{"compound": "Ni_2 cluster adsorbed on Ta(110)", "system": "lowest form found, unreacted with the surface", "method": "r2SCAN+rVV10", "remark": "this method missed its lab check", "island binding energy per atom with respect to well-separated adatoms (> 0 if bound) [eV]": 0.03, "dissociation energy for loss of one atom as an isolated adatom [eV]": 0.07, "formation energy per atom with respect to bulk metal [eV]": -0.14, "energy released per atom on forming the adsorbed cluster from free gas-phase atoms (positive if exothermic) [eV]": 4.99}
{"compound": "anatase titanium dioxide", "system": "Y atom occupying a Ti lattice site (YTi)", "method": "r2SCAN with HSE06 band edges", "remark": "a further charge may be stable; this method missed its lab check", "sole stable charge state [e]": -1}
{"compound": "δ-ZnCl2(100)", "system": "reaction Zn* + Cl* + H(Me2amd)(g) → Zn(Me2amd)* + HCl(g) (Me2amd = N,N'-dimethylacetamidinate) at a top Zn atom (originally bonded to 4 Cl), 1.82 nm² cell", "method": "HSE06-D3(BJ)//r2SCAN+rVV10", "remark": "not checked against measurements", "reaction energy of the ligand's uptake [eV]": 0.35}
{"compound": "stack of amorphous HfO2 between TaN(001) electrodes with 4.8 extra O atoms/nm²", "system": "interface 1", "method": "LAK", "remark": "one small model of the interface; the same calculation in HSE06 failed its lab check on electron barriers", "hole barrier Φ_h (E_F to oxide VBM) [eV]": 3.26}